Computed values

formula; space group; theory; remark; energy of mixing ΔE_mix (reference states: MgNi2O4 and ZnNi2O4, both in space group I41/a) [meV/atom]
MgNi4O8Zn; I-4; LDA; doubtful: the cell and its end members may not have kept one structure; -1.535